A (100)-oriented surface of tetragonal Tl2ZnSiTe4 (space group I-42m) (film 16.7 angstroms in thickness) was studied in PBEsol, where its EA equals 4.65 eV. Within r2SCAN, a neutral phosphorus-site vacancy (site 2 of 4) in monoclinic GaAlB2P4 (space group Pm) (supercell size: 64 atoms) is found to have a total spin magnetic moment of the cell of 1 Bohr magnetons and a largest on-site spin moment of 0.170 Bohr magnetons.